DFT results

[hybrid DFT (HSE06)] Sr4Hf3RuO12 (space group #123), on the lattice of Ba4Hf3RuO12: theoretical band-gap energy = 0.0 eV
[DFT (r2SCAN)] ordered Sn0.5Si0.5O2 (space group #149), P312 order with 88% unlike pairs: direction-averaged hole mass m_h (harmonic mean) = 3.111 m₀, configurational energy (P63 ordering taken as zero) = -1.170 meV/atom